PBEsol run on RuIr8 (110) surface (space group I4/mmm), 22.9 Å film finished: electronic density of states near the Fermi level (within about 0.2 eV) = 0.915 states/eV per atom